First-principles data

Within DFT (r2SCAN), an ultrathin sheet of Pt3TeS2Se3 (remark: doubtful) is found to have an E_vac − E_CBM of 4.2 eV. Within DFT (LDA), an ultrathin sheet of monoclinic Ca2HgBr6 (No. 12) (1-layer) is found to have an E_vac − E_CBM of 5.1 eV. Within HSE03, the (001) surface of cubic CaZrF6 (Fm-3m) (12.8 Å film) is found to have an E_vac − E_CBM of 2.3 eV. the rhombohedral Hg3ZnSe2Te2 (11-20) surface (No. 160) (d_slab = 4.4 Å) was studied in hybrid DFT (HSE06), where its E_vac − E_CBM equals 3.6 eV.